Computed values

[HSE] Y3Ge5(0001)/Ge(111) interface with B substituted for Ge, 1.2×10¹⁴ per cm² (remark: an idealized interface; the same calculation in r2SCAN failed its lab check): energy change on moving the impurity from the main interface site to a substitutional site in the germanium interior = 0.46 eV, E_rel (substitutional, Ge atomic layer 3, main interface site = 0) = 0.00 eV
[r²SCAN+rVV10] CuAlTe2(110) (I-42d) with a CdSe(110) (F-43m) overlayer (remark: this method missed its lab check): conduction band offset ΔEc (positive if lower in the substrate) = -1.79 eV
[r²SCAN] largely disordered MgZr gate on a-HfO2, interfacial oxygen 4.5 nm⁻² (remark: a learned potential made the glass; this method failed its lab check): effective work function = 3.365 eV
[r²SCAN+rVV10] P6422 TaSi2(10-11) on I41/a NbO2(101) (remark: this method failed a lab check: work of separation): work per unit area to separate the interface into two free surfaces = 1.57 J m-2